Zr4Ru in I4/m, No. 87, (110) surface plane, thickness t = 11.0 Å; optB88-vdW; work function 3.85 eV
La2Ir4GaAs3 in P-4m2, No. 115, neutral arsenic vacancy defect (5-fold site), 30-atom host supercell; r²SCAN; density of states within about 0.4 eV of the Fermi level 0.467 states/eV per atom
MgBe2Te3 in Cc, No. 9, (010) surface plane, thickness t = 6.3 Å; GGA-PBEsol; surface energy 0.44 J/m²
Hg2Zn3Cd5S4Se6 in Cm; HSE; calculated band gap 1.31 eV
Ti3Pd2PtIn3 in P-62m, No. 189; r²SCAN+SOC; net magnetic moment 0.25 μB per atom
Zn2PbMnO6 in R3, No. 146; GGA-PBEsol; formation energy -1.35 eV per atom
AgPdAuSn4 in P2/m, No. 10; r²SCAN; mean distance from Pd to its 8 nearest neighbours 2.804 Å; mean distance from Ag to its 8 nearest neighbours 2.873 Å
SrYSb in I4/mmm, No. 139, (100) surface plane, thickness t = 9.5 Å; GGA-PBEsol; surface energy 0.79 J/m²
ordered W0.2Mo0.8N in P-6m2, No. 187, neutral molybdenum vacancy defect (site 1 of 2), 40-atom host supercell; r²SCAN; mean outward shift of the defect site's first shell of neighbours 0.033 Å; largest shift of a host atom 0.168 Å
Ba2ThCu2Se5 in C2/m, No. 12, (010) surface plane, thickness t = 8.4 Å; HSE; calculated smallest direct gap 2.007 eV
ordered Cd0.8Hg0.2Se0.2Te0.8 in Cm, No. 8; TM (remark: doubtful: the gap is so narrow that the bands may be inverted); hole mass (harmonic mean over directions) 0.090 m_e
ordered ZrIn0.5Al0.5 in P4/mmm, No. 123, neutral aluminum vacancy defect, 32-atom host supercell; GGA-PBEsol (remark: doubtful: the average over energy may be far from the value at the Fermi level itself, and can even change the other way); density of states within about 0.4 eV of the Fermi level 0.721 states/eV per atom